Compound  Case  Theory  Interatomic distance d_C–Mo from the defect C, averaged over 3 adjacent Mo atoms [Å]  P–C bond length at the defect [Å]
2H-MoS₂  substitutional C on the S site paired with substitutional P on the S site, 2H, expt. lattice, q = -1, defect point group C_3v  RPBE  2.018  2.135